Calculated properties

With r2SCAN meta-GGA, we obtain for AgHfPdZn [F-43m] a volume of 16.6 Å³/atom.
Calculations on Sc2Au3In5 [Cmc21] with r2SCAN meta-GGA yield a formation energy of -0.48 eV/atom.